First-principles data

1. SnGe<sub>3</sub>Si<sub>6</sub> (space group R3m, no. 160), +2.4% (0001) biaxial strain, out-of-plane dimension fixed: GGA-PBEsol energy relative to the unstrained cell 14.37 meV/atom, mean in-plane stress, positive in tension 4.104 GPa
2. Nb2CN (space group I41/amd): HSE calculated band gap 0.00 eV